DFT results

formula	space group	system	theory	limited density-of-states mass of the electrons in HSE06 [mₑ]
cinnabar (HgS)	P3221	carriers: electrons	derived from a calculation of masses (PBEsol's bands fitted to HSE06's, with spin-orbit coupling)	0.54